First-principles data

crystal, symmetry, case, functional, remark, result
zinc-blende InP, F-43m, "Cd on In's site next to a vacancy of P, charge 0, atom: P with 1 Cd at 2.49 Å and 3 In at 2.54 to 2.55 Å, 2.5 Å from the defect", r²SCAN, the vacancy's electrons may be shared out unevenly, ground-state Bader charge of P -0.82 e; P Bader charge variation ΔQ with respect to the perfect lattice 0.00 e
germanium vacancy close to the Ge(001)/GeO2 interface, -, "0.9 Å into the Ge from interface 1, at a site bonded to 2 Ge + 2 O, Fermi level at the VBM of Ge, against Ge", r²SCAN, one site in one model; includes a wider rearrangement of the stack; not converged with the cell's size; not checked against measurements, formation energy (q = -2) 2.06 eV; formation energy (q = -3) 2.69 eV
H2O2(ads) → OOH(ads) + H(ads) on Mo(110) at a CO precoverage of 12.5 nm⁻², -, surface cell area 1.12 nm², r2SCAN+rVV10//rev-vdW-DF2, "the same calculation in rev-vdW-DF2 missed its lab check on clean surfaces' barriers; the barrier may be far too high, as the path may not begin at the reactant's lowest pose; any barrier to entering the layer is left out; only an estimate, as no saddle converged; a reactant or product has no intact minimum", E_TS − E(gas-phase reactant) -0.38 eV
hafnon (HfSiO4), -, "phosphorus-vacancy pair (P_Si–V_Si), charge 0, spin 1/2, about C1 symmetry, nucleus: O with 1 Si at 1.63 Å and 2 Hf at 2.13 to 2.23 Å, 2.66 Å from the atom with the most spin", HSE06, "the sign means little, as η is near 1", ¹⁷O quadrupole coupling constant -2.59 MHz; EFG asymmetry parameter η 0.94
α-quartz SiO2, P3221, "C on Si's site next to a vacancy of O, net spin 1 μB at charge -1 and 0 μB at charge -2", HSE06, it has rearranged away from the named sites; such values missed their lab check, "structural relaxation energy of the q = -1 state from the atomic positions of the q = -2 state 1.35 eV; mean number of phonons emitted (Huang–Rhys factor) on relaxing in charge state -1 from the charge -2 geometry 41; ħω_eff, charge state q = -1, along the -1/-2 configuration coordinate 27 meV; structural relaxation energy of the q = -2 state from the atomic positions of the q = -1 state 1.27 eV; mean number of phonons emitted (Huang–Rhys factor) on relaxing in charge state -2 from the charge -1 geometry 35; ħω_eff, charge state q = -2, along the -1/-2 configuration coordinate 29 meV"
c-Si, -, "antimony-zinc pair (Sb_Si–Zn_Si), energetically preferred configuration in each charge state", r²SCAN, -, acceptor level (-1/0) above E_v 0.16 eV; pressure coefficient of the energy separation from the VBM up to the (0/-1) level -3 meV/GPa; rate of change with pressure of E_C − E_T for the (0/-1) level -14 meV/GPa
"clean (010)-oriented NiSi surface (Pnma convention, b shorter than a and c)", -, "P atom (bonded to 3 Cl, and to 2 Si of the surface) of intact adsorbed PCl3, surface coverage 0.89 nm⁻²", r2SCAN on r2SCAN+rVV10 geometries, "the thin slab distorts; the surface is metastable, as it has a lower form; at best metastable, as a reacted form is lower", "ground-state Bader charge of P 0.47 e; net Bader charge of the core-ionized phosphorus atom, core-hole charge included 0.06 e; increase in the adsorbate's Bader electron population with the core hole (an overestimate of the charge transfer) 0.95"
aqueous cleavage of the Si-Si bond of Si(OH)3-SiH2PH2 (a cluster model of phosphorus-doped silicon) by HF, -, "1 M etchant, 3 more waters treated explicitly, associative channel", PBE0-D3(BJ)/SMD//B3LYP-D4, this method missed its lab check, Gibbs free energy of the product complex relative to the separated reactants at 25 °C -91.4 kJ mol⁻¹